Computed values

| Formula | Space group | Theory | Remark | ΔE$_f$ [eV per atom] |
|---|---|---|---|---|
| Ti$_2$Ta$_2$Zn | Fmmm, #69 | PET-OMat-S (machine-learned potential) | - | -0.04 |
| Li3CeBi2 | P-3m1 | MACE-MPA-0 (machine-learned potential) | - | -0.65 |
| SrCaGe | P$\bar{6}$2m, #189 | r2SCAN+D3(BJ) | - | -0.72 |
| Pb$_4$S$_2$SeTe | R$\bar{3}$m, #166 | r2SCAN+rVV10 | - | -0.65 |
| ordered YIn$_{0.2}$Al$_{0.8}$ | P4/mmm, #123 | PET-OMAD-S (machine-learned potential) | - | -0.46 |
| HfZrTiSnS$_8$ | P2/m, #10 | rev-vdW-DF2 | - | -1.31 |
| Ge$_3$Si$_2$C | P3m1, #156 | hybrid DFT (HSE06) | doubtful: it includes the strain energy of another functional's geometry | 0.44 |
| Rb$_2$SrSn$_2$Se$_4$ | C2/m, #12 | rev-vdW-DF2 | doubtful: it includes the strain energy of another functional's geometry | -1.09 |
| Ta$_5$W$_4$Al | P4/mmm, #123 | DFT-PBEsol | - | -0.11 |
| La2InGe | Amm2 | r2SCAN+D3(BJ)-ATM | - | -0.79 |
| RbTlIn$_2$I$_2$Cl$_2$ | P2/m, #10 | hybrid DFT (HSE06) | - | -1.00 |
| Ti$_2$FePtSb$_2$ | I$\bar{4}$2d, #122 | DFT-PBEsol | - | -0.72 |